Simulation summary

Task: estimate the TASK result for substitutional nitrogen on the carbon site in the vicinity of the polar-face 4H-SiC/SiO2 interface (Si-coordinated site (CN = 4) in 4H-SiC, d = 1.5 Å from interface 1, (0001) Si face in contact with SiO2) (remark: one site in one model; one charge is only metastable; the same calculation in HSE06 missed its lab check).
Answer: ε(0/-1) − E_VBM, 4H-SiC 3.39 eV